According to DSH, Ac2SH4 in R-3m has a calculated bandgap of 4.10 eV.

At the HSE06+D3(BJ) level, ReMo3S4Se2Te2 in P3m1 shows a formation enthalpy of -0.61 eV/atom.